Task: estimate the r²SCAN result for a thin (001)-oriented layer of CaIn2Ni (t ≈ 8 Å, outermost In atoms replaced with Sn).
Answer: average DOS within approximately ±0.2 eV of the Fermi level 0.631 states/eV per atom